First-principles data

We ran r²SCAN on an O atom (bonded to 2 In and 1 Zn; to 2 In and 2 Zn without the defect; 3.79 Å from the defect) at an O vacancy (charge 0; the missing O was bonded to 1 In, 1 Ga and 2 Zn; nearest metals Zn at 1.7 Å, Zn at 1.7 Å, Ga at 1.7 Å, In at 2.4 Å and In at 3.4 Å) in amorphous InGaZnO<sub>4</sub> quenched at 270 K/ps (remark: not checked against measurements; a learned potential made the glass; includes a lasting rearrangement of the glass; with the core hole its sign may differ) and found that its initial-state O 1s binding-energy shift (relative to its element's mean in the defect-free film) is -0.83 eV and its initial-state O 1s binding-energy shift (relative to the same atom without the defect) is -0.37 eV. When the complex formed by a missing O atom and C at the O position in HfZrO<sub>4</sub> (Pc) (polar orthorhombic phase, Hf and Zr in alternate (001) planes, charge +1, spin 1/2, on the O site with 2 Hf and 2 Zr at a mean 2.19 Å and the O site with 2 Hf and 2 Zr at a mean 2.19 Å, about C1 symmetry, nucleus: Zr with 6 O at 2.06 to 2.37 Å and 1 C at 2.45 Å, 2.45 Å from the atom with the most spin) is calculated with PBEsol on HSE06 geometries (remark: this charge is never the stable one; the isotropic part is numerically unsure by about 3 MHz; the isotropic part lacks core polarization), the isotropic ⁹¹Zr hyperfine coupling a is -13.5 MHz. We ran rev-vdW-DF2//r2SCAN+rVV10 on the reaction Si(nBu)(OH)3 → C4H11O3Si* + H* (by C-H scission; Si(nBu)(OH)3 = butyltrihydroxysilane) on clean W(110) surface (surface cell area 1.13 nm²) (remark: not checked against measurements) and found that its reaction energy (from the separated reactants to the adsorbed products, with the surface annealed) is -1.96 eV. When a C atom (in C2H5Zn; bonded to 3 H and C) of reacted ZnEt2 (split into C2H5Zn (on O) and C2H5 (on Al)) on clean α-Al<sub>2</sub>O<sub>3</sub>(0001) slab (surface concentration Γ = 0.73 nm⁻²) is calculated with r2SCAN+rVV10 (remark: other products may be lower), the shortest bond length C-H is 1.09 Å, the longest bond length C-H is 1.11 Å, the bond length C-C is 1.53 Å and the height above the adsorbate-free surface's top heavy atom is 2.6 Å. We ran ωB97M-V//ωB97X-D3(BJ) on gaseous Si(SiH3)F3 (name: trifluoro(silyl)silane) and found that its change in the cation's energy on relaxing from the neutral's geometry is -1.16 eV. We ran ωB97M-V//ωB97X-D3(BJ) on the gas-phase electron-impact dissociative ionization Ga(SiCl<sub>3</sub>)Cl<sub>2</sub> + e⁻ → SiCl<sub>3</sub>⁺ + GaCl<sub>2</sub> + 2e⁻ (remark: not checked against measurements) and found that its thermochemical threshold energy at 0 K is 10.62 eV. We ran HSE on a vacancy of O next to interstitial H in monoclinic HfO2 (P21/c) (charge -2, spin 1/2, on the O site with 4 Hf at a mean 2.20 Å, about C1 symmetry, nucleus: O with 4 Hf at 2.06 to 2.31 Å and 1 H at 2.21 Å, 4.02 Å from the atom with the most spin) and found that its principal ¹⁷O hyperfine value (smallest in size) is -4.57 MHz, its principal ¹⁷O hyperfine value (middle in size) is -4.63 MHz, its principal ¹⁷O hyperfine value (largest in size) is -13.1 MHz and its core-polarization part of the isotropic ¹⁷O hyperfine coupling is 1.41 MHz. When a-In-Ga-O (In:Ga = 1:5) containing an H_i defect (sample-averaged value) is calculated with r²SCAN (remark: a learned potential made the glass; the activation energy is too high, to judge by measurements), the long-range migration barrier from the deepest site (charge +1) is 1.43 eV.